{"formula": "gaseous CrO2(OH)2", "case": "name: dihydroxodioxochromium", "xc": "CCSD(T)//ωB97X-D3(BJ)", "remark": "not checked against measurements; spin-contaminated", "vertical ionization energy [eV]": 12.07, "adiabatic ionization energy [eV]": 11.44}
{"formula": "gaseous ReOCl", "case": "name: chlorooxorhenium", "xc": "B2GP-PLYP-D3(BJ)//ωB97X-D3(BJ)", "remark": "not checked against measurements", "vertical ionization energy [eV]": 9.12, "adiabatic ionization energy [eV]": 9.06, "adiabatic electron affinity [eV]": 2.14, "anion vertical detachment energy [eV]": 2.31}
{"formula": "gaseous Si(vinyl)Cl2", "case": "name: dichloro(vinyl)silicon", "xc": "B2GP-PLYP-D3(BJ)//ωB97X-D3(BJ)", "remark": "not checked against measurements", "vertical ionization energy [eV]": 8.23, "adiabatic ionization energy [eV]": 7.05, "vertical electron affinity [eV]": 1.35, "adiabatic electron affinity [eV]": 2.24, "anion vertical detachment energy [eV]": 3.08}
{"formula": "gaseous TiBr2", "case": "name: titanium dibromide", "xc": "B2GP-PLYP-D3(BJ)//ωB97X-D3(BJ)", "vertical ionization energy [eV]": 8.29}
{"formula": "gaseous BMe2(NEtMe)", "case": "name: (ethylmethylamino)dimethylborane", "xc": "ωB97M-V//ωB97X-D3(BJ)", "vertical ionization energy [eV]": 8.83}
{"formula": "gaseous ReO2Cl2", "case": "name: dichlorodioxorhenium", "xc": "PBE0-D3(BJ)//ωB97X-D3(BJ)", "remark": "not checked against measurements", "vertical ionization energy [eV]": 9.34, "adiabatic ionization energy [eV]": 8.84, "vertical electron affinity [eV]": 2.42, "adiabatic electron affinity [eV]": 2.76, "anion vertical detachment energy [eV]": 3.13}
{"formula": "gaseous AlMe2(NH3)", "case": "name: amminedimethylaluminium", "xc": "ωB97M-V//ωB97X-D3(BJ)", "remark": "not checked against measurements", "vertical ionization energy [eV]": 5.69, "adiabatic ionization energy [eV]": 4.73, "vertical electron affinity [eV]": 0.13, "adiabatic electron affinity [eV]": 0.33, "anion vertical detachment energy [eV]": 0.49}
{"formula": "gaseous Pd(CO)2", "case": "name: dicarbonylpalladium", "xc": "PBE0-D3(BJ)//ωB97X-D3(BJ)", "remark": "not checked against measurements", "vertical ionization energy [eV]": 8.55, "adiabatic ionization energy [eV]": 8.42, "vertical electron affinity [eV]": 0.47, "adiabatic electron affinity [eV]": 0.65, "anion vertical detachment energy [eV]": 0.78}
{"formula": "gaseous SnCl2(C2H4)", "case": "name: dichloro(ethylene)tin", "xc": "PBE0-D3(BJ)//ωB97X-D3(BJ)", "remark": "not checked against measurements", "vertical ionization energy [eV]": 9.29, "adiabatic ionization energy [eV]": 8.82, "vertical electron affinity [eV]": 0.65, "adiabatic electron affinity (the anion is in loosely held pieces) [eV]": 1.41, "anion vertical detachment energy (the anion is in loosely held pieces) [eV]": 1.84}
{"formula": "gaseous YCl3(OMe2)", "case": "name: trichloro(dimethyl ether)yttrium", "xc": "r2SCAN-D4//ωB97X-D3(BJ)", "remark": "not checked against measurements", "vertical ionization energy [eV]": 10.00, "adiabatic ionization energy [eV]": 9.59, "adiabatic electron affinity [eV]": 0.56, "anion vertical detachment energy [eV]": 1.30}
{"formula": "gaseous Mg(vinyl)Cl", "case": "name: chloro(vinyl)magnesium", "xc": "CCSD(T)//ωB97X-D3(BJ)", "remark": "not checked against measurements", "vertical ionization energy [eV]": 9.95, "adiabatic ionization energy [eV]": 9.07, "adiabatic electron affinity [eV]": 0.64, "anion vertical detachment energy [eV]": 1.31}
{"formula": "gaseous PMe2(OtBu)", "case": "name: (tert-butoxy)dimethylphosphine", "xc": "ωB97M-V//ωB97X-D3(BJ)", "remark": "not checked against measurements", "vertical ionization energy [eV]": 8.28, "adiabatic ionization energy [eV]": 7.51}
{"formula": "gaseous GeEt2Cl2", "case": "name: dichlorodiethylgermane", "xc": "B2GP-PLYP-D3(BJ)//ωB97X-D3(BJ)", "remark": "not checked against measurements", "vertical ionization energy [eV]": 10.09, "adiabatic ionization energy [eV]": 9.42, "adiabatic electron affinity [eV]": 0.59, "anion vertical detachment energy [eV]": 2.58}
{"formula": "gaseous MoH(CO)2", "case": "name: dicarbonylhydridomolybdenum", "xc": "B2GP-PLYP-D3(BJ)//ωB97X-D3(BJ)", "remark": "not checked against measurements", "vertical ionization energy [eV]": 8.00, "vertical electron affinity [eV]": 1.51}
{"formula": "gaseous SbI2", "case": "name: antimony diiodide", "xc": "CCSD(T)//ωB97X-D3(BJ)", "remark": "not checked against measurements", "vertical ionization energy [eV]": 7.67, "adiabatic ionization energy [eV]": 7.75}
{"formula": "gaseous BH(OMe)2", "case": "name: dimethoxyborane", "xc": "B2GP-PLYP-D3(BJ)//ωB97X-D3(BJ)", "remark": "not checked against measurements", "vertical ionization energy [eV]": 10.78, "adiabatic ionization energy [eV]": 10.32}